First-principles data

Formula & System & Method & Remark & Oxygen-17 quadrupolar coupling C_Q [MHz] & Electric-field-gradient (EFG) asymmetry η \\
\hline
amorphous phase of InGaZnO$_{4}$ (270 K/ps quench) & O atom (neighbours Zn at 1.96 Å (which has 4 O), Zn at 1.98 Å (4 O), In at 2.05 Å (4 O); 2.93 Å from the defect) at an O vacancy (charge +2; the missing O was bonded to 1 In and 2 Zn; nearest metals Zn at 1.9 Å, Zn at 2.3 Å, In at 2.4 Å, Zn at 3.3 Å and In at 3.3 Å) & DFT (r2SCAN) & such values missed their lab check; a learned potential made the glass; the sign means little, as η is near 1 & 4.04 & 0.90 \\